r²SCAN gives the (111) surface plane of AlLiRb2F6 [Fm-3m, #225] an E_surf of 0.33 J m⁻². r²SCAN predicts that L12 PtCo3 has an E_form of -0.08 eV per atom. r2SCAN+rVV10 gives Cd3Mg5Ag2I18 [P321, #150] a shear modulus of elasticity of 10 GPa and a Young's modulus of 26 GPa. r2SCAN+U predicts that P2-NaCoO2 [P63/mmc] has a shear modulus of elasticity of 97 GPa and a Young's modulus of 243 GPa.